DFT results

At the hybrid DFT (HSE06) level, Al3Au3Zr2Sc (No. 38) shows a calculated electronic band gap of 0.00 eV.
According to OFR2, InRuMg (No. 38) (-3.6% biaxial strain in the (001) plane, other dimensions held) has a D(E) averaged from about 0.2 eV below to about 0.2 eV above EF of 0.392 states/eV per atom.
According to rev-vdW-DF2, TaNb2MoS8 (P-6m2) has a cell volume per atom of 19.0 Å^3/atom.
At the DFT (r2SCAN) level, CrNb5 (No. 65) (-2% biaxial strain in the (001) plane) shows a maximum first-shell bond length around niobium of 3.354 Å and a (001) out-of-plane strain of 2.058 %.
According to rev-vdW-DF2, ZrHf2Se4Te2 (No. 8) (at 6 GPa) has a D(E) averaged from about 0.2 eV below to about 0.2 eV above EF of 0.253 states/eV per atom.
At the DFT (r2SCAN) level, In2Ga2PSb3 (P3m1) (at 2 GPa) shows a cell volume per atom of 28.7 Å^3/atom.
At the r2SCAN+rVV10 level, Au6LaSi2 (No. 123) (+1.6% biaxial strain in the (001) plane) shows a cell volume per atom of 18.6 Å^3/atom.
According to rev-vdW-DF2, a sheet of ReNbSe4 has a valence band maximum below the vacuum level of 5.38 eV.
According to WC, PaAsSe (P4/nmm) (remark: doubtful) has a magnetic moment per atom of 0.11 μ_B/atom.
At the vdW-DF level, AlTaHf (No. 194) shows a cell volume per atom of 18.9 Å^3/atom.
At the MACE-MPA-0 (machine-learned potential) level, Mn7PdN2 (P4/mmm) (remark: not the ground state) shows a wavenumber of the lowest-lying optical phonon at the Brillouin zone centre (negative if imaginary) of 87.36 1/cm.
At the hybrid DFT (HSE06) level, cubic Hf3N4 (+1.2% uniaxial strain along [111]) shows a me* of 0.38 mₑ.